Calculated properties

Compound	Space group	Case	Method	Remark	Lowest optical phonon at the zone centre (negative if imaginary) [cm⁻¹]
FeV4TaO12	Cmmm	-	PET-OMat-S (machine-learned potential)	not the ground state	-43.58
SrB6	Pm-3m	-2.4% uniaxial strain along [110]	vdW-DF-C09	-	151.6
ordered AlSe0.5S0.5	P3m1	+1.6% biaxial strain in the (0001) plane	PBE+D3(BJ)	-	25.42
SnCuO2	-	two-dimensional (2D) nanosheet	LDA	-	164.1